Simulation summary

Formula  Space group  Case  Theory  Calculated energy band gap [eV]  experimental value
Sr$_2$FeNbO$_6$  #123  +4.5% biaxial strain in the (110) plane, other dimensions held  DFT-PBEsol  0.00  unstrained Sr2FeNbO6 (cubic double perovskite, Fm-3m): band gap = 2.06 eV
GeBiGa$_3$Te$_7$  #156  +1.5% biaxial strain in the (0001) plane  DFT (LDA)  0.00  -